Calculations on Pb3ZnSTe3 (space group R3m) with HSE06 yield a formation energy from the elements of -0.37 eV/atom.
With r²SCAN+SOC, we obtain for In2ZrF6 (space group C2/m) (-1% uniaxial strain along [100]) a strain energy of 0.268 meV/atom and a uniaxial tensile stress (negative in compression) of -0.428 GPa.
Calculations on rhombohedral In₃Al₄P₄As₃ (space group R3m) with mBEEF yield a computed energy band gap of 1.23 eV.
Calculations on monoclinic Cd₃Sc₃As₃SeS₂ (space group Cm) with mBEEF yield a formation energy from the elements of -0.94 eV/atom.